AlN in the flat-layer P6_3/mmc-type hexagonal structure (planarity imposed), 25% of cation sites occupied by Sc, epitaxially strained to the (0001) plane of the wurtzite phase at +3% biaxial strain, single Al36Sc12N48 SQS
functional: HSE06 on r2SCAN+rVV10 geometries
remark: not checked against measurements
valence band offset (this phase's VBM minus the wurtzite film's, aligned on the anions): 0.95 eV
E_CBM − E_CBM(wurtzite film), aligned at the anions: -0.28 eV